Calculated properties

rev-vdW-DF2//r2SCAN+rVV10 predicts that the etch step (*N)3SiF + HF(g) + NH3(g) → (*N)2SiF2 + *NH + NH3(g) (HF breaking the Si-N back bond, with NH3 as the proton's relay) on amorphous Si3N4 with 4.3 NH2 and 4.3 NH per nm² (at the Si that starts bonded to F at 1.60, N at 1.73, N at 1.76 and N at 1.78 Å, whose 1.73 Å bond breaks, 1.16 nm² cell) (remark: r2SCAN+rVV10 missed its lab check on barriers; a higher saddle may lie on the way; its edge-sharing tetrahedra may be unusually reactive; one patch of a glass that a learned potential made; one site of one small amorphous model; other bonds change too; the surface is metastable, as it has a lower form) has an Ea (from the adsorbed state) of 1.26 eV, a ΔETS vs. isolated reactants of -0.24 eV, an energy barrier for the reverse reaction, starting from an intermediate of 0.62 eV and an effective activation energy Ea,eff (largest rise from any state to any subsequent state, desorption included) of 1.31 eV.
CCSD(T)//PBE0-D3(BJ) gives the gas-phase reaction AlCl2(NMe2) → AlCl2 + NMe2 (remark: not checked against measurements) a ΔH_diss(298 K) of the bond of 395.9 kJ mol⁻¹.
RPBE on r2SCAN geometries predicts that Co on Ru's site in RuTi [Pm-3m] (remark: not checked against measurements) has a heat of solution of cobalt (references: bulk Co and bulk Ru) of 0.88 eV.
r2SCAN meta-GGA predicts that a Zn atom (bonded to 4 O; 2.10 Å from the defect) at an O vacancy (charge +2; the missing O was bonded to 1 In, 1 Ga and 2 Zn; nearest metals Zn at 2.1 Å, In at 2.5 Å, Ga at 2.6 Å, Zn at 2.7 Å and Zn at 3.5 Å) in a-InGaZnO (In:Ga:Zn = 4:2:3) (remark: such values missed their lab check; a learned potential made the glass; includes a lasting rearrangement of the glass; the sign means little, as η is near 1) has a ⁶⁷Zn quadrupole coupling constant (C_Q) of -17.9 MHz and an asymmetry ηQ of the quadrupole coupling tensor of 0.94.
optB88-vdW//rev-vdW-DF2 gives the reaction Ir(acac)(CO)2(g) + 3 H2O(g) → Ir(s) + 7 CO(g) + 13/2 H2(g) (acac: acetylacetonate) (remark: this method missed its lab check, putting depositions too far uphill) a ΔE_rxn (electronic) of 9.11 eV, a ΔG_rxn (200 °C, each gas at 1 bar) of 1.28 eV, a ΔG_rxn (300 °C, each gas at 1 bar) of -0.01 eV and a ΔG_rxn (400 °C, each gas at 1 bar) of -1.31 eV.
PBEsol on r2SCAN geometries gives the antiphase domain boundary on (110) in zinc telluride [F-43m] (hole-doped to 10×10²⁰ free carriers/cm³, after lateral sliding from ideal registry) (remark: not checked against measurements) a fault energy per unit area of 899 mJ/m².
r2SCAN meta-GGA predicts that wurtzite-type AlN with boron substituted on 20.8% of the cation sites (zero pressure, one Al38B10N48 SQS, single-domain state) (remark: not checked against measurements) has a piezoelectric constant e33 of 0.86 C/m², a piezoelectric constant e31 of -0.32 C/m², a piezoelectric constant e15 of -0.09 C/m² and a clamped-film piezoelectric coefficient e31,f of -0.58 C/m².
HSE06 hybrid DFT gives a substitutional Se dopant in diamond cubic elemental silicon (lowest formation energy configuration for each q) a relaxation volume in charge state +2 with the Fermi level at the valence band maximum of 5.5 Å^3, a relaxation volume in charge state +2 with the Fermi level at the conduction band minimum of -0.2 Å^3, a sensitivity of the defect formation energy to biaxial tensile strain in the (001) plane, charge state +2, electron chemical potential at the VBM of -43 meV/% and a strain derivative of the defect formation energy under uniaxial tension along [110], charge state +2, Fermi level at the VBM of -20 meV/%.
PBE0-D3(BJ)//ωB97X-D3(BJ) predicts that the gas-phase ion-pair formation e⁻ + Al(iPr)3 → Al(iPr)2⁺ + iPr⁻ + e⁻ (remark: not checked against measurements) has a thermochemical reaction threshold ΔE(0 K) of 9.20 eV.
ωB97M-V//ωB97X-D3(BJ) predicts that cleavage of the TaF–Cl bond in gas-phase TaFCl (remark: not checked against measurements; a ground state's spin is unsure) has a ΔE_diss(0 K) of 4.82 eV.
r2SCAN meta-GGA predicts that an isolated 3.96 nm thick (110) slab of copper dialuminide [I4/mcm] (37-layer slab, Al-terminated on both sides, outermost Al–Al interlayer spacing 1.35 Å before relaxation, transport along [001] at 300 K, projected onto atomic spheres) has a fraction of the ballistic conductance carried by layer 13 from the top (Al) of 2.5 %, a fraction of the ballistic conductance carried by layer 14 from the top (Al) of 1.2 %, a fraction of the ballistic conductance carried by layer 15 from the top (Cu) of 6.1 %, a fraction of the ballistic conductance carried by layer 16 from the top (Al) of 1.2 %, a fraction of the ballistic conductance carried by layer 17 from the top (Al) of 2.5 % and a fraction of the ballistic conductance carried by layer 18 from the top (Al) of 1.2 %.
r2SCAN meta-GGA predicts that a W interstitial defect in hexagonal lanthanum(III) oxide (remark: the spin is unsure; a lower state may be missing) has an on-site magnetic moment of W in the +1 charge state, integrated over the PAW sphere of 0.74 Bohr magnetons.
rev-vdW-DF2 gives gaseous Zn(C8H17N2)2 (C8H17N2 has SMILES C=C([N-]N(C)C)C(C)(C)C) (from the crystal with space group P-1, 2 formula units per primitive cell) a net dipole moment of 0.96 D, an average zinc–carbon bond length of 2.006 Å and an average zinc–nitrogen bond length of 2.269 Å.
non-spin-polarized r2SCAN+rVV10//rev-vdW-DF2 in VASP gives the reaction CNH2* → NH2* + C* on Al3Ta(110) (remark: the same calculation in rev-vdW-DF2 missed its lab check; these minima needn't be the lowest) a forward Eb with the local minimum just ahead of the TS on the path as initial state of 0.783 eV and an ETS − E(local minimum just after the TS) of 2.071 eV.
RPBE + dilute-defect thermodynamics gives a Pt-site vacancy in Al3 Pt2 [P-3m1] (remark: not checked against measurements) an effective defect formation energy in the stoichiometric compound at low temperature of 1.42 eV.
HSE06 hybrid DFT gives a regular C-C bond near the SiO2/4H-SiC interface (polar faces, model 4) (1.1 Å into the 4H-SiC from interface 1, the Si face, (0001), of 4H-SiC against SiO2, at a site bonded to 1 C + 3 Si) (remark: one site in one model; the defect moves or rebonds away from this site) a net magnetic moment (spin only) in charge state +2 of 0.00 Bohr magnetons and a closest C–C distance across the vacancy at charge +2 of 1.53 Å.
r2SCAN+rVV10 gives (Sc, H) co-doped rutile TiO2 (2 Ti-site Sc and 2 interstitial H in 8 f.u.) (most stable of the configurations tested, unstressed, P1 space group) (remark: not checked against measurements) an average distance from Sc to its bonded neighbors of 2.084 Å, a length of the shortest bond to any scandium atom of 2.040 Å, a Sc effective coordination number of 5.9, a maximum atomic displacement of Sc relative to its ideal position of 0.05 Å, an average distance from Ti to its bonded neighbors of 1.938 Å and a length of the shortest bond to any titanium atom of 1.819 Å.
ωB97M-V//ωB97X-D3(BJ) predicts that gaseous SeOF⁻ (anion of: fluorooxoselenium) has a ground-state 2S + 1 value of 1.
r2SCAN+rVV10 predicts that the reaction Si-CH3 + NH3 → Si-NH2 + CH4 of one molecule with one Si-CH3 bond in a-SiCN:H (39 at.% H, Si36N22C28H54) (one bond chosen for a low TS, 1.86 Å long, coordination 2 N + 2 C at the attacked Si and 3 H + 1 Si at the leaving C, angles to the bond at that C 110°, 111°, 112°) (remark: this method missed its lab check on reaction energies; the glass is a bond-switching model) has a reaction energy (relative to the gas-phase molecule and pristine glass, by-product in the gas phase, negative if exothermic) of -0.70 eV.
r2SCAN meta-GGA predicts that wurtzite-structure AlN containing 16.7 at.% calcium and 16.7 at.% zirconium relative to total cations ((0001) thin film under -2% biaxial strain, one quasirandom Al32Ca8Zr8N48 supercell, monodomain state) (remark: not checked against measurements) has an elastic tensor component C11 of 277 GPa, an elastic tensor component C12 of 137 GPa, an elastic tensor component C13 of 120 GPa, an elastic tensor component C33 of 260 GPa and an elastic tensor component C44 of 67 GPa.
r2SCAN+rVV10 gives polar orthorhombic Hf0.5Zr0.5O2 (space group 29) with cation-site Eu at 6.25% and compensating O vacancies on 1.56% of the O sublattice (fully relaxed Hf15Zr15Eu2O63 supercell, one special quasi-random structure) (remark: not checked against measurements) a mean high-frequency relative permittivity of 4.84.
PBEsol on r2SCAN+rVV10 geometries predicts that Ruddlesden-Popper Sr3Hf2O7 ((001) film at 0% biaxial strain, space group Cmc21, the ideal Ruddlesden-Popper cell's axes a ≤ b) (remark: not checked against measurements) has a mean Born dynamical charge of strontium in the a direction of 2.42 e, an avg. Sr Born effective charge (BEC, bb component) of 2.42 e, an average dynamical effective charge of strontium in the c direction of 2.62 e, a mean Born dynamical charge of hafnium in the a direction of 5.65 e, an avg. Hf Born effective charge (BEC, bb component) of 5.65 e and an average dynamical effective charge of hafnium in the c direction of 5.23 e.
DFT (PBEsol) gives W-substituted orthorhombic Pca2_1 HfO2 (W on 6.25% of cation sites) compensated by vacancies on 3.12% of cation sites (fully relaxed Hf29W2O64 supercell, one special quasi-random structure) (remark: not checked against measurements) a computed bandgap energy (counting any defect levels) of 2.42 eV.
r2SCAN-D4//ωB97X-D3(BJ) gives the fragmentation of gaseous MoF5(SH) into MoF5 and SH⁻ upon electron capture (remark: not checked against measurements) a thermochemical reaction threshold ΔE(0 K) of -0.54 eV.
scalar-relativistic PBE0 gives the Nb–Sn pair (neutral atoms, isolated) (lowest state found, head-on (180° c.m. scattering), c.m. energies) (remark: not checked against measurements) an internuclear separation at closest approach for E = 1 eV of 2.056 Å, an internuclear separation at closest approach for E = 3 eV of 1.951 Å, an internuclear separation at closest approach for E = 10 eV of 1.755 Å, an internuclear separation at closest approach for E = 30 eV of 1.507 Å, an internuclear separation at closest approach for E = 100 eV of 1.211 Å and an internuclear separation at closest approach for E = 300 eV of 0.944 Å.
RPBE predicts that carbon [Fd-3m] (compressive loading in the [110] direction, uniaxial stress state) has a true compressive stress at 24% compression of 421.4 GPa.
HSE06 (partly with r2SCAN force constants) + T-matrix and Boltzmann transport gives interstitial O in zinc-blende AlP [F-43m] (charge -2, no free-carrier scattering, 1e20 defects/cm³) (remark: the same calculation in r2SCAN missed its lab check on dopants that give free carriers; the defect's scattering is probably a little low) a lattice contribution to thermal conductivity at 300 K including boundary scattering with Lb = 20 nm of 9.43 W/mK, a lattice contribution to thermal conductivity at 300 K including boundary scattering with Lb = 100 nm of 17.9 W/mK and a lattice contribution to thermal conductivity at 300 K including boundary scattering with Lb = 1000 nm of 31.9 W/mK.
r2SCAN+rVV10 gives the etch step (*O)Si(OH)3 + H2O(g) → *OH + Si(OH)4(g) (H2O breaking the last Si-O back bond; once the site has reacted with 2 H2O) on a-SiO2 (4.1 OH/nm²) (Si site, reactant r(Si-O) = 1.61, 1.61, 1.63, 1.65 Å, rupture of the 1.63 Å bond, A_cell = 1.45 nm²) (remark: this method missed its lab check on barriers; a better way to the gas may need less; one patch of a glass that a learned potential made; one site of one small amorphous model; the surface is metastable, as it has a lower form) an effective activation energy Ea,eff (largest rise from any state to any subsequent state, desorption included) of 1.62 eV.
PBEsol + harmonic transition-state theory on rescaled r2SCAN geometries and vibrations predicts that diffusion of interstitial He in ruthenium monoaluminide [Pm-3m] (exposed to helium at 1 bar, assuming the solute remains dilute and no compound precipitates) (remark: not checked against measurements; the barrier differs much at the rougher settings that chose the path) has a log₁₀ of the permeability Φ (atoms m⁻¹ s⁻¹) at 100 °C of -49.8, a log₁₀ of the permeability Φ (atoms m⁻¹ s⁻¹) at 400 °C of -20.2 and a log₁₀ of the permeability Φ (atoms m⁻¹ s⁻¹) at 800 °C of -6.5.
PBE0-D3(BJ) predicts that gaseous [In(OEt)]2 has a d_In-O (central atom-ligand bond) of 2.219 Å, a partial charge on the central In from IAO population analysis of 0.46 e, a net Bader charge on the In center of 0.72 e and a through-space distance between the two central atoms of 3.580 Å.
r2SCAN-D4//ωB97X-D3(BJ) gives the gas-phase dissociative ionization e⁻ + RuO2Cl2 → RuO2Cl + Cl⁺ + 2 e⁻ (remark: not checked against measurements) a thermochemical reaction threshold ΔE(0 K) of 15.57 eV.
HSE06 on r2SCAN+rVV10 geometries gives a cubic ZnO (110) slab model (rock salt, Fm-3m, 7 cation layers, no substrate) (no adsorbates) (remark: this method missed its lab check; it may have no barrier to the lower form; only metastable; the k-mesh can miss a band edge) an IP (bulk VBM, average of both sides) of 6.28 eV.